Calculated properties

Mo3Ag2 in No. 12 by PET-OMAD-S (machine-learned potential) (remark: without LO-TO splitting) -> top zone-centre optical mode 215 cm^-1
Hf2ZrNbO8 in C222 by LDA -> near-Fermi-level density of states (DOS, window half-width ≈ 0.4 eV) 0.304 states/eV per atom